## LuZnSi (space group I41md)
DFT (r2SCAN) results
formation energy: -0.6 eV/atom

## Al4 Pt1 Si2 Sr1 (space group P4/mmm)
DFT-PBE results
formation energy: -0.6 eV/atom

## Li1 O3 P1 (space group P1̄)
hybrid DFT (HSE06) results
formation energy: -2.4 eV/atom
experimental value: Li1 O3 P1 (monoclinic, P2/c): formation enthalpy -1254.8 kJ/mol (298 K)

## C1 Mn1 N2 (space group Fdd2)
hybrid DFT (HSE06) results
formation energy: -0.2 eV/atom

## Ca2 Ni3 O8 (space group C2/m)
r²SCAN+U results
formation energy: -1.6 eV/atom

## Hg5 Te6 Tl2 (space group C2/c)
DFT (r2SCAN) results
formation energy: -0.2 eV/atom

## La4 O5 Se1 (space group C2/m)
DFT-PBE results
formation energy: -3.2 eV/atom

## RbLiZn3S4 (space group I-4m2)
HSEsol results
formation energy: -0.8 eV/atom

## Ir3 N2 Si3 Ta10 (space group P6̄2m)
DFT (r2SCAN) results
formation energy: -0.7 eV/atom

## Ba2VSi2O7Br (space group P4bm)
r²SCAN+U results
formation energy: -3.0 eV/atom

## Mn2VF6 (space group P42/mnm)
DFT (r2SCAN) results
formation energy: -2.9 eV/atom

## Br3 Rb1 Ti1 (space group P6₃/mmc)
DFT (r2SCAN) results
formation energy: -1.7 eV/atom